Calculated properties

compound	symmetry	system	functional	remark	result
Mg3 S2 Se1	P3m1, #156	-	r2SCAN	-	length of lattice vector a 4.062 angstrom; cell parameter along the c axis 9.963 angstrom
AuCu2Sn	Ama2	-	PBEsol	-	electronic density of states near the Fermi level (within about 0.2 eV) 0.262 states/eV per atom
Zr2VCoH6	Amm2	Mo substituting for Zr (site 2 of 2), 1 in 6	revPBE	-	electronic density of states near the Fermi level (within about 0.4 eV) 0.428 states/eV per atom; electron spin polarization in an energy window around E_F -8.32 %; cell spin magnetic moment 1.903 μ_B; highest spin moment of any atom 1.146 μ_B
Fe	-	(0001) film, about 10 Å thick, with Ru for the outermost Fe	optB88-vdW	-	workfunction 5.5 eV
Ge1 P2 Si1	Cm, #8	nanosheet, 3-layer-thick film	HSE06@PBE	-	computed minimum direct band gap 1.050 eV
tsumoite (bismuth monotelluride)	-	neutral Bi-on-Te antisite defect (site 3 of 3), 36-atom simulation cell	PBE+D3(BJ)	doubtful	cell spin magnetic moment 0.246 μ_B; highest spin moment of any atom 0.015 μ_B
Ag2 Sr1	-	(110)-oriented slab, around 8 angstroms thick, outermost silver swapped out for aluminum	r2SCAN	-	workfunction 3.3 eV
B1 magnesium telluride	-	(110) face, film thickness 12.5 Å	PBEsol+D3(BJ)	-	CBM depth below vacuum 4.2 eV